Relaxed structures from a DFT study of these cases:
- H2O adsorbed on a full inhibitor layer of CF3COOH (bound by CF3COOH + OH* → C2O2F3* + H2O; 3.4 per nm²) on amorphous SiO2 with 4.1 OH per nm²
- the reaction C2F3O2* + H2O → CF3COOH + OH* at a full inhibitor layer of CF3COOH (bound by CF3COOH + OH* → C2O2F3* + H2O; 3.4 per nm²) on amorphous SiO2 with 4.1 OH per nm²

They can include metastable forms and reference structures, such as a clean host or a free molecule. Learned potentials proposed many of the starting structures, and made any amorphous part.

A slab (C10F15H9O66Si29), relaxed in r2SCAN+rVV10 with the first 34 atoms held:
129
Lattice="12.0481 0 0 -0.1842 12.0409 0 0 0 30" pbc="T T F"
H 6.495 8.504 6
H 1.397 2.37 6.221
H 5.891 4.253 6.189
H 11.44 11.547 6.235
O 0.269 11.591 6.618
O 0.771 2.226 6.933
O 8.161 3.645 7.092
H 10.633 4.226 7.212
Si 6.606 3.958 7.436
Si 6.571 8.685 7.449
Si 0.771 0.764 7.654
O 7.192 10.182 7.744
H 2.94 4.14 7.884
Si 9.444 3.98 8.027
O 5.941 2.668 8.148
O 7.549 7.546 8.092
O 5.076 8.57 8.086
O 2.237 0.405 8.21
O 6.488 5.182 8.481
O 9.145 0.083 8.704
O 11.695 0.874 8.784
O 9.067 5.368 8.81
O 3.884 10.753 8.875
O 9.703 2.679 8.951
Si 7.654 6.183 8.968
Si 7.948 10.878 9.001
Si 3.326 0.06 9.346
Si 10.2 1.178 9.301
Si 4.285 9.267 9.312
O 8.806 9.659 9.647
O 2.968 8.441 9.835
O 6.863 11.426 10.101
O 5.329 9.28 10.562
O 2.308 11.819 10.685
Si 3 4.297 9.332
O 2.974 5.891 9.48
O 4.468 1.167 9.657
Si 5.349 2.521 9.654
O 4.377 3.756 9.983
O 1.801 3.578 10.152
O 7.336 6.438 10.528
Si 2.834 7.029 10.586
O 6.535 2.626 10.763
O 10.335 1.114 10.905
Si 9.185 9.481 11.223
O 1.393 6.818 11.312
O 10.658 10.036 11.496
O 11.742 3.293 11.563
O 4.122 7.031 11.584
O 9.035 3.195 11.744
Si 1.315 3.315 11.681
O 9.02 7.967 11.746
Si 7.1 11.495 11.708
Si 10.454 2.394 11.905
Si 4.98 8.386 11.921
Si 7.601 2.46 11.96
Si 7.694 7.06 11.969
Si 1.999 0.294 12.132
O 7.93 0.88 12.079
O 8.152 10.357 12.096
O 1.979 1.928 12.224
O 0.296 11.855 12.289
O 6.415 7.915 12.502
O 1.733 4.59 12.627
O 5.845 11.326 12.723
Si 1.177 6.117 12.766
Si 11.417 10.65 12.782
O 4.019 9.234 12.901
O 8.047 5.906 13.041
O 2.747 11.58 13.217
O 0.259 9.41 13.31
O 10.701 1.858 13.399
O 7.049 2.853 13.44
O 11.716 6.061 13.401
O 1.897 7.189 13.763
O 10.349 11.301 13.849
Si 3.344 10.268 13.96
Si 10.221 0.74 14.426
Si 1.116 8.514 14.353
Si 5.853 11.4 14.358
Si 8.573 5.57 14.524
O 9.17 4.09 14.657
Si 7.324 1.959 14.768
O 7.186 10.548 14.849
O 6.144 0.873 14.857
O 8.706 1.104 14.86
Si 11.306 6.511 14.921
O 2.273 9.487 14.893
O 4.517 10.762 14.943
O 9.71 6.614 15.02
O 0.98 0.064 15.245
F 4.451 5.472 15.212
F 9.302 9.169 15.219
O 0.458 3.434 15.315
O 6.639 7.842 15.372
O -0.01 7.896 15.35
O 7.24 5.672 15.53
H 9.522 3.827 15.558
C 6.41 6.7 15.646
O 11.029 0.889 15.889
C 0.222 0.443 16.088
O 7.18 2.891 16.1
C 0.462 4.315 16.124
O 11.855 5.463 16.068
C 7.431 10.334 16.142
C 5.033 6.227 16.158
C 8.787 9.633 16.35
F 4.532 2.752 16.43
F 4.246 7.258 16.423
F 9.647 10.549 16.848
H 10.32 2.473 17.087
O 9.979 3.375 17.059
O 6.761 10.689 17.064
F 8.693 8.643 17.232
C 6.728 2.87 17.347
F 5.168 5.485 17.265
C 1.311 4.281 17.415
F 2.218 5.272 17.363
C 5.253 2.42 17.505
F 1.959 3.127 17.515
C 0.569 0.374 17.592
F 5.219 1.092 17.65
H 9.206 3.384 17.652
F 1.876 0.447 17.777
F -0.051 11.244 18.074
F 12.015 1.355 18.282
O 7.395 3.193 18.287
F 0.561 4.455 18.502
F 4.715 2.982 18.579

A slab (C10F15H9O66Si29), relaxed in r2SCAN+rVV10 with the first 34 atoms held:
129
Lattice="12.0481 0 0 -0.1842 12.0409 0 0 0 30" pbc="T T F"
H 6.495 8.504 6
H 1.397 2.37 6.221
H 5.891 4.253 6.189
H 11.44 11.547 6.235
O 0.269 11.591 6.618
O 0.771 2.226 6.933
O 8.161 3.645 7.092
H 10.633 4.226 7.212
Si 6.606 3.958 7.436
Si 6.571 8.685 7.449
Si 0.771 0.764 7.654
O 7.192 10.182 7.744
H 2.94 4.14 7.884
Si 9.444 3.98 8.027
O 5.941 2.668 8.148
O 7.549 7.546 8.092
O 5.076 8.57 8.086
O 2.237 0.405 8.21
O 6.488 5.182 8.481
O 9.145 0.083 8.704
O 11.695 0.874 8.784
O 9.067 5.368 8.81
O 3.884 10.753 8.875
O 9.703 2.679 8.951
Si 7.654 6.183 8.968
Si 7.948 10.878 9.001
Si 3.326 0.06 9.346
Si 10.2 1.178 9.301
Si 4.285 9.267 9.312
O 8.806 9.659 9.647
O 2.968 8.441 9.835
O 6.863 11.426 10.101
O 5.329 9.28 10.562
O 2.308 11.819 10.685
Si 3.014 4.305 9.325
O 3.022 5.9 9.45
O 4.469 1.164 9.656
Si 5.349 2.517 9.65
O 4.38 3.751 9.988
O 1.804 3.602 10.14
O 7.334 6.438 10.528
Si 2.843 7.02 10.57
O 6.543 2.621 10.747
O 10.336 1.123 10.91
Si 9.18 9.483 11.226
O 1.396 6.762 11.265
O 11.744 3.307 11.54
O 10.645 10.051 11.52
O 4.122 7.031 11.582
O 9.031 3.208 11.733
Si 1.318 3.327 11.664
O 9.014 7.968 11.746
Si 7.1 11.501 11.708
Si 10.454 2.416 11.894
Si 4.976 8.386 11.921
Si 7.598 2.47 11.951
Si 7.689 7.059 11.969
Si 1.998 0.295 12.133
O 7.924 0.889 12.089
O 8.147 10.361 12.097
O 1.966 1.93 12.202
O 0.301 11.842 12.312
O 6.411 7.915 12.51
O 1.735 4.583 12.631
O 5.844 11.316 12.716
Si 1.198 6.121 12.754
Si 11.374 10.681 12.817
O 4.02 9.238 12.903
O 8.037 5.907 13.046
O 2.759 11.59 13.213
O 10.698 1.932 13.411
O 7.031 2.891 13.416
O 11.736 6.06 13.388
O 0.143 9.435 13.433
O 1.899 7.282 13.657
O 10.314 11.385 13.858
Si 3.35 10.275 13.958
Si 5.858 11.406 14.35
Si 10.194 0.824 14.445
Si 1.106 8.524 14.363
Si 8.548 5.611 14.545
O 9.1 4.12 14.749
O 6.128 0.889 14.813
Si 7.278 2.01 14.754
F 4.576 5.496 14.754
O 8.682 1.194 14.882
Si 11.305 6.488 14.904
O 2.255 9.521 14.887
O 7.207 10.583 14.857
O 4.528 10.76 14.942
O 9.714 6.655 14.97
O 1.048 0.46 15.173
F 9.342 9.222 15.298
O 0.075 7.799 15.401
O 7.224 5.779 15.538
O 6.564 7.938 15.479
O 1.839 5.139 15.63
C 6.344 6.771 15.609
H 9.376 3.888 15.687
C 4.925 6.206 15.836
O 11.015 0.937 15.9
C 0.228 0.536 16.043
O 11.67 5.297 16.016
F 4.049 7.184 16.016
O 7.003 2.935 16.076
C 7.45 10.411 16.157
F 4.317 2.65 16.311
C 0.87 4.957 16.309
C 8.799 9.71 16.406
F 4.896 5.396 16.906
F 9.649 10.631 16.91
O 6.775 10.799 17.063
O 9.645 3.54 17.234
C 6.496 2.795 17.296
F 8.677 8.736 17.303
C 5.029 2.295 17.383
C 0.565 0.08 17.483
F 5.026 0.963 17.479
H 10.266 2.845 17.471
F 0.409 3.005 17.547
F 0.407 10.779 17.487
H 8.831 3.372 17.742
C 0.937 4.25 17.677
F 1.767 0.524 17.84
F 2.186 4.126 18.082
O 7.109 3.063 18.289
F 11.714 0.487 18.38
F 4.46 2.8 18.471
F 0.235 4.897 18.601

A slab (C10F15H7O65Si29), relaxed in r2SCAN+rVV10 with the first 34 atoms held:
126
Lattice="12.0481 0 0 -0.1842 12.0409 0 0 0 30" pbc="T T F"
H 6.495 8.504 6
H 1.397 2.37 6.221
H 5.891 4.253 6.189
H 11.44 11.547 6.235
O 0.269 11.591 6.618
O 0.771 2.226 6.933
O 8.161 3.645 7.092
H 10.633 4.226 7.212
Si 6.606 3.958 7.436
Si 6.571 8.685 7.449
Si 0.771 0.764 7.654
O 7.192 10.182 7.744
H 2.94 4.14 7.884
Si 9.444 3.98 8.027
O 5.941 2.668 8.148
O 7.549 7.546 8.092
O 5.076 8.57 8.086
O 2.237 0.405 8.21
O 6.488 5.182 8.481
O 9.145 0.083 8.704
O 11.695 0.874 8.784
O 9.067 5.368 8.81
O 3.884 10.753 8.875
O 9.703 2.679 8.951
Si 7.654 6.183 8.968
Si 7.948 10.878 9.001
Si 3.326 0.06 9.346
Si 10.2 1.178 9.301
Si 4.285 9.267 9.312
O 8.806 9.659 9.647
O 2.968 8.441 9.835
O 6.863 11.426 10.101
O 5.329 9.28 10.562
O 2.308 11.819 10.685
Si 3.004 4.301 9.326
O 3.004 5.896 9.459
O 4.471 1.164 9.657
Si 5.349 2.52 9.655
O 4.374 3.751 9.986
O 1.795 3.588 10.135
O 7.322 6.45 10.521
Si 2.842 7.022 10.576
O 6.532 2.633 10.769
O 10.337 1.112 10.909
Si 9.202 9.485 11.215
O 1.401 6.773 11.286
O 10.683 10.022 11.483
O 11.741 3.294 11.558
O 4.131 7.03 11.576
O 9.034 3.193 11.745
Si 1.316 3.317 11.663
O 9.023 7.972 11.733
Si 7.11 11.492 11.711
Si 10.454 2.395 11.907
Si 4.977 8.388 11.921
Si 7.596 2.467 11.968
Si 7.689 7.079 11.953
Si 2.009 0.291 12.138
O 7.916 0.887 12.086
O 8.184 10.372 12.092
O 1.968 1.924 12.201
O 0.322 11.814 12.33
O 6.417 7.931 12.51
O 1.744 4.576 12.618
O 5.881 11.286 12.749
Si 1.213 6.112 12.77
Si 11.401 10.632 12.794
O 4.017 9.235 12.9
O 8.05 5.922 13.015
O 2.778 11.595 13.217
O 10.706 1.877 13.412
O 11.751 6.055 13.408
O 0.162 9.382 13.411
O 7.057 2.87 13.454
O 1.928 7.26 13.68
O 10.324 11.313 13.826
Si 3.358 10.276 13.959
Si 10.219 0.745 14.432
F 4.6 5.662 14.431
Si 1.127 8.504 14.371
Si 5.876 11.391 14.383
Si 8.588 5.623 14.495
O 9.212 4.142 14.593
O 6.14 0.881 14.839
Si 7.325 1.961 14.773
O 8.708 1.121 14.865
Si 11.317 6.485 14.922
O 2.256 9.527 14.885
O 7.207 10.558 14.937
O 4.534 10.747 14.949
O 9.722 6.68 14.97
O 1.104 0.697 15.167
O 0.1 7.785 15.42
H 9.507 3.855 15.48
O 1.768 5.038 15.516
O 7.258 5.676 15.491
O 6.599 7.835 15.521
C 6.365 6.666 15.576
F 9.383 9.297 15.583
C 4.926 6.107 15.659
O 11.019 0.797 15.887
C 0.271 0.549 16.015
O 11.633 5.266 16.029
F 4.073 7.062 16.007
O 7.082 2.835 16.159
C 0.826 4.819 16.221
C 7.374 10.429 16.258
F 4.826 5.093 16.517
C 8.705 9.745 16.636
C 7.867 3.209 17.148
O 9.067 3.315 17.122
O 6.64 10.845 17.103
F 0.368 10.632 17.24
F 9.468 10.659 17.261
F 0.039 2.953 17.445
C 0.432 11.972 17.388
C 0.918 3.969 17.504
F 8.497 8.736 17.48
F 2.135 3.469 17.646
F 1.852 0.256 17.746
F 11.821 0.286 18.35
F 5.849 3.089 18.432
C 7.075 3.595 18.422
F 6.99 4.935 18.473
F 0.623 4.716 18.57
F 7.731 3.174 19.498

A slab (C8F12H8O64Si29), relaxed in r2SCAN+rVV10 with the first 34 atoms held:
121
Lattice="12.0481 0 0 -0.1842 12.0409 0 0 0 30" pbc="T T F"
H 6.495 8.504 6
H 1.397 2.37 6.221
H 5.891 4.253 6.189
H 11.44 11.547 6.235
O 0.269 11.591 6.618
O 0.771 2.226 6.933
O 8.161 3.645 7.092
H 10.633 4.226 7.212
Si 6.606 3.958 7.436
Si 6.571 8.685 7.449
Si 0.771 0.764 7.654
O 7.192 10.182 7.744
H 2.94 4.14 7.884
Si 9.444 3.98 8.027
O 5.941 2.668 8.148
O 7.549 7.546 8.092
O 5.076 8.57 8.086
O 2.237 0.405 8.21
O 6.488 5.182 8.481
O 9.145 0.083 8.704
O 11.695 0.874 8.784
O 9.067 5.368 8.81
O 3.884 10.753 8.875
O 9.703 2.679 8.951
Si 7.654 6.183 8.968
Si 7.948 10.878 9.001
Si 3.326 0.06 9.346
Si 10.2 1.178 9.301
Si 4.285 9.267 9.312
O 8.806 9.659 9.647
O 2.968 8.441 9.835
O 6.863 11.426 10.101
O 5.329 9.28 10.562
O 2.308 11.819 10.685
Si 2.986 4.287 9.333
O 2.96 5.882 9.476
O 4.475 1.166 9.662
Si 5.355 2.526 9.668
O 4.367 3.753 9.981
O 1.788 3.558 10.149
O 7.289 6.45 10.517
Si 2.837 7.024 10.58
O 6.512 2.668 10.82
O 10.316 1.082 10.908
Si 9.226 9.47 11.203
O 1.4 6.821 11.31
O 10.73 9.943 11.458
O 11.736 3.239 11.587
O 4.139 7.024 11.564
Si 1.307 3.291 11.681
O 8.991 7.964 11.713
Si 7.123 11.468 11.711
O 9.042 3.172 11.756
Si 10.444 2.345 11.926
Si 7.65 7.086 11.945
Si 4.952 8.402 11.912
Si 7.594 2.476 12.014
Si 2.008 0.278 12.141
O 7.851 0.884 12.099
O 8.257 10.407 12.084
O 1.974 1.909 12.228
O 0.322 11.787 12.296
O 6.4 7.992 12.516
O 1.723 4.577 12.607
Si 1.181 6.105 12.757
Si 11.455 10.563 12.763
O 5.921 11.144 12.756
O 3.959 9.218 12.882
O 7.934 5.984 13.076
O 2.769 11.578 13.226
O 0.269 9.321 13.335
O 10.65 1.802 13.428
O 11.708 6.092 13.356
O 7.191 2.866 13.55
O 1.941 7.142 13.76
O 10.377 11.207 13.809
Si 3.33 10.254 13.966
Si 10.229 0.625 14.43
Si 1.153 8.445 14.376
Si 5.875 11.319 14.38
O 6.114 0.834 14.727
Si 8.215 6.274 14.659
H 6.58 7.768 14.672
O 8.692 0.914 14.832
Si 7.359 1.843 14.803
Si 11.182 6.585 14.823
O 9.658 7.035 14.765
O 2.272 9.467 14.909
O 4.526 10.688 14.947
O 0.299 3.566 15.091
O 7.145 10.459 15.059
O 1.059 0.27 15.205
O 7.049 7.193 15.284
O 8.327 4.879 15.447
O 0.077 7.779 15.396
O 11.004 0.675 15.9
O 11.267 5.361 15.945
F 9.495 9.634 15.948
C -0.02 4.259 16.007
H 9.12 4.712 15.964
C 0.225 0.315 16.063
O 7.176 2.545 16.283
C 7.363 10.647 16.372
C 8.614 9.915 16.911
O 9.291 2.853 17.013
O 6.69 11.319 17.095
C 8.105 2.807 17.191
C 0.461 4.02 17.455
F 8.255 8.778 17.509
F 0.142 10.53 17.496
C 0.331 11.866 17.499
F 0.919 2.777 17.588
F 1.474 4.872 17.692
F 1.776 0.068 17.832
F 9.211 10.698 17.81
F 11.757 0.36 18.408
F 11.558 4.236 18.354
F 6.708 4.211 18.465
C 7.446 3.097 18.558
F 6.652 2.089 18.922
F 8.376 3.276 19.488

A slab (C8F12H8O64Si29), relaxed in r2SCAN+rVV10 with the first 34 atoms held:
121
Lattice="12.0481 0 0 -0.1842 12.0409 0 0 0 30" pbc="T T F"
H 6.495 8.504 6
H 1.397 2.37 6.221
H 5.891 4.253 6.189
H 11.44 11.547 6.236
O 0.269 11.59 6.618
O 0.771 2.226 6.933
O 8.161 3.645 7.092
H 10.634 4.226 7.212
Si 6.606 3.958 7.436
Si 6.571 8.685 7.449
Si 0.771 0.764 7.654
O 7.192 10.182 7.744
H 2.94 4.14 7.884
Si 9.444 3.98 8.027
O 5.941 2.668 8.148
O 7.549 7.546 8.092
O 5.076 8.57 8.086
O 2.237 0.405 8.21
O 6.488 5.182 8.481
O 9.145 0.083 8.704
O 11.695 0.874 8.784
O 9.067 5.368 8.81
O 3.884 10.753 8.875
O 9.703 2.679 8.951
Si 7.654 6.183 8.968
Si 7.948 10.878 9.001
Si 3.326 0.06 9.347
Si 10.2 1.178 9.301
Si 4.285 9.267 9.312
O 8.806 9.659 9.647
O 2.968 8.441 9.835
O 6.863 11.426 10.101
O 5.329 9.28 10.562
O 2.308 11.819 10.685
Si 2.987 4.291 9.332
O 2.967 5.885 9.484
O 4.472 1.164 9.661
Si 5.347 2.525 9.656
O 4.365 3.751 9.983
O 1.786 3.564 10.144
O 7.311 6.462 10.518
Si 2.842 7.029 10.586
O 6.527 2.653 10.772
O 10.332 1.097 10.905
Si 9.211 9.471 11.211
O 1.403 6.831 11.315
O 10.705 9.981 11.464
O 11.74 3.27 11.586
O 4.135 7.034 11.58
O 9.042 3.175 11.736
Si 1.312 3.305 11.679
O 9.009 7.966 11.739
Si 7.119 11.481 11.709
Si 10.453 2.367 11.92
Si 4.977 8.395 11.924
Si 7.597 2.474 11.964
Si 7.674 7.072 11.964
Si 2.002 0.288 12.136
O 7.887 0.887 12.074
O 8.218 10.387 12.092
O 1.978 1.919 12.223
O 0.308 11.821 12.302
O 6.415 7.954 12.523
O 1.749 4.588 12.602
Si 1.195 6.111 12.759
Si 11.443 10.593 12.762
O 5.906 11.227 12.762
O 4.002 9.239 12.897
O 7.996 5.917 13.026
O 2.755 11.587 13.228
O 0.288 9.359 13.301
O 10.695 1.788 13.401
O 11.731 6.079 13.373
O 7.085 2.868 13.461
O 1.935 7.159 13.77
O 10.356 11.212 13.826
Si 3.339 10.269 13.964
Si 10.215 0.65 14.408
Si 1.144 8.477 14.357
Si 5.86 11.386 14.384
O 9.32 4.188 14.463
Si 8.57 5.621 14.507
Si 7.34 1.914 14.749
O 6.106 0.887 14.79
O 8.682 1.005 14.787
Si 11.269 6.529 14.876
O 9.685 6.76 14.897
O 2.282 9.473 14.902
O 0.35 3.508 15.023
O 4.516 10.748 14.956
O 7.115 10.503 15.054
O 0.974 0.067 15.331
H 9.563 3.811 15.329
O 0.031 7.852 15.363
O 7.409 5.59 15.631
O 10.943 0.726 15.904
C 0.24 4.223 15.974
O 11.676 5.402 16.03
H 7.118 6.41 16.035
F 9.511 9.514 16.014
C 0.122 0.275 16.146
O 7.186 2.761 16.158
C 7.454 10.655 16.34
F 7.795 8.338 16.658
C 8.418 9.534 16.78
O 9.247 3.225 16.953
C 8.051 3.149 17.071
O 7.09 11.514 17.084
F 1.43 2.684 17.313
C 0.851 3.885 17.353
C 0.117 11.974 17.641
F 1.788 4.793 17.657
F 11.646 10.744 17.831
F 8.776 9.686 18.041
F 1.4 11.944 17.971
F 6.269 4.26 18.187
F 11.976 3.889 18.312
F 11.706 0.781 18.441
C 7.338 3.49 18.399
F 6.936 2.353 18.977
F 8.168 4.122 19.218
